Computed values

| Compound | Space group | Method | Theoretical bandgap energy [eV] |
|---|---|---|---|
| orthorhombic SnNi₂Co₂Y | Cmmm | r²SCAN+rVV10 | 0.00 |